Computed values

compound  case  functional  remark  computed dopant-induced band-gap change ΔEg between host-derived band edges [eV]
cubic BN (F-43m) with Si on 1.56% of the B sites (1.3×10²¹ cm⁻³)  periodic array of neutral dopants, at the undoped r2SCAN lattice, no spin-orbit coupling  TASK on r²SCAN geometries  the same calculation in HSE06 missed its lab check  -0.143
Si (Fd-3m) with Zn on 1.56% of the Si sites (7.7×10²⁰ cm⁻³)  periodic array of neutral dopants, at the undoped r2SCAN lattice, no spin-orbit coupling  TASK on r²SCAN geometries  the same calculation in HSE06 missed its lab check  -0.234
Ge-doped BP (F-43m, 6.7×10²⁰ cm⁻³, 1.56% of B sites substituted)  periodic neutral impurities, r2SCAN lattice of the undoped host, spin-orbit coupling neglected  TASK on r²SCAN geometries  the same calculation in HSE06 missed its lab check  -0.058
Mg-doped InSb (F-43m, 9.0×10²⁰ cm⁻³, 6.25% of In sites substituted)  ordered neutral dopants, r2SCAN+rVV10 lattice parameters of the pristine host, spin-orbit coupling neglected  r2SCAN meta-GGA  the same calculation in HSE06 missed its lab check  0.147
ZnTe (F-43m) with Na on 3.12% of the Zn sites (5.6×10²⁰ cm⁻³)  periodic array of neutral dopants, at the undoped r2SCAN+rVV10 lattice, no spin-orbit coupling  LAK on r²SCAN geometries  the same calculation in HSE06 missed its lab check  -0.021
Fd-3m diamond containing 1.4×10²¹ cm⁻³ of substitutional Bi (0.781% of all C sites)  periodic neutral impurities, r2SCAN lattice of the undoped host, spin-orbit coupling neglected  r2SCAN meta-GGA  not checked against measurements; its carriers are neither clearly free nor bound  -0.304
rhombohedral InGaZnO4 (R3m) with As substituting for 11.1% of the Zn (1.4×10²¹ dopants per cm³)  crystal with Ga layers and Zn layers kept apart, neutral dopants (q = 0) in a periodic array, cell vectors fixed at the undoped r2SCAN lattice, site symmetry 1, no spin-orbit interaction  TASK on r²SCAN geometries  the same calculation in HSE06 missed its lab check; another form is close in energy, and other methods may prefer it  0.115
Pb-doped InAs (F-43m, 2.8×10²⁰ cm⁻³, 1.56% of In sites substituted)  ordered neutral dopants, r2SCAN+rVV10 lattice parameters of the pristine host, spin-orbit coupling neglected  LAK on r²SCAN geometries  the same calculation in HSE06 missed its lab check; dopant states pin the Fermi level, so the carrier count is an estimate  -0.124
Zn2SnO4 (P4122) doped to 3.1×10²¹ cm⁻³ with Zr on the Sn sublattice (25% of sites)  periodic neutral impurities, r2SCAN lattice of the undoped host, spin-orbit coupling neglected  LAK on r²SCAN geometries  the same calculation in HSE06 missed its lab check  0.337
Y-substituted GaN (P63mc, Ga-site dopant fraction 6.25%, dopant concentration 2.7×10²¹ cm⁻³)  periodic neutral impurities, r2SCAN lattice of the undoped host, spin-orbit coupling neglected  HSE06 on r²SCAN geometries  this method missed its lab check  0.141
Zn-site-doped InGaZnO4 (R3m, Ge/(Ge + Zn) = 4 at.%, N_Ge = 4.9×10²⁰ cm⁻³)  Ga/Zn layer-ordered crystal, periodic neutral dopants, pristine r2SCAN cell, no SOC  r2SCAN meta-GGA  the same calculation in HSE06 missed its lab check  -0.053
GaP (F-43m) with Cd on 3.12% of the Ga sites (7.7×10²⁰ cm⁻³)  periodic array of neutral dopants, at the undoped r2SCAN lattice, no spin-orbit coupling  HSE06 on r²SCAN geometries  this method missed its lab check  -0.086
P6_3mc ZnO with a substitutional Br_O concentration of 5.9×10²⁰ cm⁻³ (1.39% of O sites)  periodic neutral impurities, r2SCAN lattice of the undoped host, spin-orbit coupling neglected  r2SCAN meta-GGA  the same calculation in HSE06 missed its lab check  0.008
AlN (P63mc) with Se on 1.39% of the N sites (6.7×10²⁰ cm⁻³)  periodic array of neutral dopants, at the undoped r2SCAN lattice, site symmetry m, no spin-orbit coupling  LAK on r²SCAN geometries  not checked against measurements; other states lie between the host-like edges  -0.011
Si3Ge (P-4m2) with Bi on 3.12% of the Ge sites (3.8×10²⁰ cm⁻³)  ordered alloy, periodic array of neutral dopants, at the undoped r2SCAN lattice, no spin-orbit coupling  TASK on r²SCAN geometries  the same calculation in HSE06 missed its lab check  -0.150
cubic ZnS (F-43m) with I/(I+S) = 1.56% (4.0×10²⁰ cm⁻³)  periodic neutral impurities, r2SCAN lattice of the undoped host, spin-orbit coupling neglected  LAK on r²SCAN geometries  the same calculation in HSE06 missed its lab check  -0.001